Computed values

Formula & Symmetry & System & Method & Calculated smallest direct gap [eV] & observed \\
\hline
Al₂GaP₂As & P3m1 & (112̄0)-oriented surface, 5.9 Å film & GLLB-SC & 1.399 & - \\
InAlO₃ & P6₃/mmc & (101̄0)-oriented surface, 11.3 Å film & HSE06@PBE & 3.051 & - \\
zinc-blende CdS & - & (110)-oriented surface, 18.5 Å film & DFT-PBE & 1.406 & bulk CdS (sphalerite, F-43m): band gap = 2.42 eV (298 K) \\
GeSi₂N₄ & P2₁/m & (010)-oriented surface, 6.0 Å film & HSE06@PBE & 2.958 & - \\